trigonal Cs<sub>2</sub>LiInF<sub>6</sub> (space group P-3m1, No. 164); vdW-DF-cx; lowest optical-branch frequency at the BZ center (negative for an imaginary mode): 43.31 1/cm
MnFeSe2 (space group P-4m2); rVV10 (remark: doubtful: the run may have ended in a false, metastable or unconverged electronic or spin state); lowest optical-branch frequency at the BZ center (negative for an imaginary mode): 91.90 1/cm
tetragonal Zr<sub>2</sub>Si<sub>2</sub>TeSe (space group P4mm, No. 99), -1% (110) biaxial strain; r2SCAN; theoretical E<sub>gap</sub>: 0.0 eV
trigonal Sn<sub>6</sub>S<sub>5</sub>Se (space group P-3m1, No. 164); MACE-MPA-0 (machine-learned potential); formation energy per atom: -0.4 eV/atom
trigonal ZrTa<sub>2</sub>Rh<sub>9</sub> (space group P-3m1, No. 164), +2% strain along the [11-20] axis, no transverse cell relaxation; LDA; electronic density of states near the Fermi level (within about 0.4 eV): 0.746 states/eV per atom
tetragonal Fe<sub>2</sub>PtPd (space group P4/mmm, No. 123), biaxially strained by +2.4% in the (001) plane, cell otherwise fixed; HISS (remark: doubtful: it relaxed to a cell whose proportions differ from the given one's by over 8%); electronic density of states near the Fermi level (within about 0.2 eV): 0.252 states/eV per atom; spin polarization near the Fermi level: -44.26 %; largest on-site spin moment: 3.628 μB; E<sub>strained</sub> − E<sub>unstrained</sub>: 15.59 meV/atom; mean biaxial stress (tension positive): 6.836 GPa
trigonal Ga<sub>2</sub>AlP<sub>2</sub>Sb (space group P3m1, No. 156); HSE06; theoretical minimum direct band gap: 0.550 eV
δ-Pd2Al3 (space group P-3m1), +2% biaxial strain in the (11-20) plane, other dimensions held; MVS; electronic density of states near the Fermi level (within about 0.2 eV): 0.226 states/eV per atom
GaAl3N4 (space group R-3m), +1.5% uniaxial strain along [1-100]; HSE06+BSE; n<sub>BSE</sub>(589 nm): 2.401
tetragonal Ba<sub>2</sub>ScO<sub>3</sub>F (space group P4/nmm, No. 129), uniaxially strained by -1.6% along [001]; PET-OMat-S (machine-learned potential) (remark: without LO-TO splitting); top zone-centre optical mode: 588 1/cm
orthorhombic TiAlMoNi (space group Cmm2, No. 35); LDA; mean atomic volume: 13 Å3/atom
monoclinic CaZrGeO<sub>5</sub> (space group C2/c, No. 15); HSE06; theoretical minimum direct band gap: 5.687 eV
orthorhombic ordered CdCl<sub>1.5</sub>Br<sub>0.5</sub> (space group Pmm2, No. 25); r2SCAN+D3(BJ) (remark: doubtful); unit-cell parameter c: 7.646 angstrom
rhombohedral Al<sub>2</sub>Ga<sub>3</sub>P<sub>4</sub>Sb (space group R3m, No. 160); LDA; formation energy per atom: -0.4 eV/atom
Zn4SSe2Te (space group Pmm2); LDA; formation energy per atom: -0.7 eV/atom
L12 MnNi<sub>3</sub>, +2% strain along the [110] axis, no transverse cell relaxation; PBEsol+DMFT; maximum long-time d-shell magnetic moment in the paramagnetic phase: 3.486 μB; maximum equal-time d-shell moment: 3.656 μB
tetragonal Cd<sub>3</sub>Zn<sub>2</sub>Sn (space group P4/mmm, No. 123); PBEsol; lowest optical-branch frequency at the BZ center (negative for an imaginary mode): -28.98 1/cm
ZrAgAu4 (space group F-43m); HSE06; mean atomic volume: 19 Å3/atom
tetragonal Ga<sub>2</sub>NAs (space group P-4m2, No. 115); PET-OMat-S (machine-learned potential) (remark: without LO-TO splitting); top zone-centre optical mode: 482 1/cm
monoclinic AgGeSiP<sub>3</sub> (space group Cm, No. 8); LDA (remark: doubtful: it includes the strain energy of another functional's geometry); formation energy per atom: -0.1 eV/atom
CaMg2Ag2 (space group I4/mmm), +2% biaxial strain in the (100) plane, other dimensions held; PET-OMat-S (machine-learned potential); lowest optical-branch frequency at the BZ center (negative for an imaginary mode): 71.44 1/cm
tetragonal Mg<sub>2</sub>LaPt<sub>2</sub> (space group I4/mmm, No. 139); HSE06; theoretical E<sub>gap</sub>: 0.0 eV
NaLiPbGeS4 (space group I-4); r2SCAN+rVV10+SOC; mean atomic volume: 22 Å3/atom
rhombohedral Li<sub>2</sub>TlBiBr<sub>6</sub> (space group R-3, No. 148); r2SCAN; lowest optical-branch frequency at the BZ center (negative for an imaginary mode): 30.55 1/cm